amorphous In-Ga-Zn-O (In:Ga:Zn = 2:1:2), H atom (neighbours Ga at 1.59 Å (which has 3 O), Zn at 1.76 Å (3 O); nearest O at 2.61 and 2.67 Å) at an O vacancy with one H 3.3 Å away (charge 0; as H on metal; the missing O was bonded to 1 In, 1 Ga and 1 Zn; the metals nearest to the vacant site are In at 1.7 Å, Zn at 2.1 Å, In at 2.2 Å, Ga at 3.4 Å and In at 3.5 Å) by HSE06 on r²SCAN geometries (remark: a learned potential made the glass; this form is never the stable one in HSE06) => atomic s spin population ρs in the PAW sphere 0.001 electrons
gas-phase proton-transfer reaction Nb(OH)₂F₃ + H₂O → Nb(OH)₃F₂ + HF by transition-state theory with Eckart tunneling on PW6B95-D3(BJ)//ωB97X-D3(BJ) (remark: the same calculation in ωB97M-V missed its lab check on rates; a lower saddle may exist) => base-10 logarithm of the limiting high-pressure rate constant k∞ in cm³ molecule⁻¹ s⁻¹ at 100 °C -15.7, base-10 logarithm of the limiting high-pressure rate constant k∞ in cm³ molecule⁻¹ s⁻¹ at 200 °C -15.2, base-10 logarithm of the limiting high-pressure rate constant k∞ in cm³ molecule⁻¹ s⁻¹ at 300 °C -14.9, base-10 logarithm of the limiting high-pressure rate constant k∞ in cm³ molecule⁻¹ s⁻¹ at 400 °C -14.6
periclase (MgO), Ti replacing Mg neighboring a Mg vacancy (Ti_Mg–V_Mg), charge +2, spin 1, about C2v symmetry, nucleus: Mg with 6 O at 2.00 to 2.24 Å, 2.24 Å from the atom with the most spin, mean of 2 alike by HSE06 (remark: HSE06, which gave the structure, may spread the hole too far) => e²qQ/h for ²⁵Mg 5.59 MHz, asymmetry of the EFG tensor 0.09, ∫(ρ↑ − ρ↓) dV over the atom's Voronoi cell 0.007 electrons, s contribution to the site's PAW-sphere spin magnetisation -0.002 electrons, l = 1 component of the spin population in the atom's PAW sphere 0.001 electrons, integrated d spin density inside the atomic PAW sphere 0.002 electrons
the reaction AlH(CH3)2* → Al(CH3)2* + H* on Al-terminated θ-CuAl2(001) precovered with 1.1 iPr-amd per nm², 1.83 nm² cell, iPr-amd: N,N'-diisopropylacetamidinate by optB88-vdW//rev-vdW-DF2 (remark: this method puts whole depositions too far uphill) => reaction energy E_rxn, non-interacting separate adsorbates 0.37 eV
diamond (C), Ge at a substitutional site neighboring Mg at a substitutional site (Ge_C–Mg_C), net spin 1 μB at charge -1 and 0 μB at charge -2 by r2SCAN (remark: it has rearranged away from the named sites; the pair isn't bound at some charges; one charge would lose its carrier to a band) => configuration-coordinate difference ΔQ between the q = -1 and q = -2 equilibrium geometries 0.85 amu^½ Å, max. atomic displacement, -1/-2 0.10 Å
surface reaction Zn(Me-amd)(C₂H₅)* ⟶ Zn(C₂H₅)* + Me-amd* on a Ni(111) slab, Me-amd: N,N'-dimethylacetamidinate by harmonic transition-state theory on RPBE//rev-vdW-DF2 (remark: no saddle was found on the path) => log10 of the reverse rate constant in s⁻¹ at 300 °C, per site at unit coverages 4.2, log10 of the reactive sticking probability at 300 °C -7.0
Sc at the Σ17 (530)[001] symmetric tilt grain boundary in bcc Mo, 1.15 solute atoms per nm² by PBEsol (remark: the same calculation in r2SCAN missed its lab check) => strongest-binding-site segregation energy, relative to the most stable site in bulk Mo (negative if bound) -0.39 eV
an extra P atom in amorphous Ru72B28, relaxed from the largest voids, mean over sites by r2SCAN (remark: a learned potential made the glass) => Bader effective charge of P at the easiest hop's saddle, positive for electron loss -0.05 e, V_Bader(P) at the lowest-barrier saddle point 11.6 Å^3, magnetic moment of P at the saddle point of the lowest-barrier hop 0 Bohr magnetons, shortest interatomic distance to P at the saddle point of the minimum-barrier jump 2.14 Å